1. MeOH adsorbed on bare W(110), coverage 0.88 per nm², intact: r2SCAN+rVV10 shortest adsorbate–surface O–W distance 2.22 angstrom, largest change in C-O bond length on adsorption 0.026 angstrom, largest change in O-H bond length on adsorption 0.009 angstrom, largest change in C-H bond length on adsorption -0.008 angstrom
2. H2O on the clean WC(0001) surface, W-terminated, adsorbed without dissociation, 1.14/nm²: rev-vdW-DF2 shortest adsorbate–surface O–W distance 2.30 angstrom
3. adsorbed RuO4 on a bare monoclinic WO3 (001) surface, adsorbed without dissociation, 0.92/nm²: r2SCAN+rVV10 shortest adsorbate–surface O–W distance 2.36 angstrom, largest change in Ru-O bond length on adsorption 0.032 angstrom